Formula  Symmetry  Theory  Remark  ω$_{max}$(Γ) [cm⁻¹]
Co3 Ga1 Sc2  R-3m  CHGNet 0.3.0 (machine-learned potential)  without LO-TO splitting  269
As1 B1 O3 Sr3  P6$_3$/mmc  PBEsol  without LO-TO splitting  1231
Br2 I2 Mo1 O1  C2/m  rVV10  without LO-TO splitting  437
Al2 As3 Bi1 In2  Amm2  PBEsol  without LO-TO splitting  334